DFT results

## perovskite CaNbO3, (001) surface
r²SCAN results
surface energy σ: 1.38 J m⁻²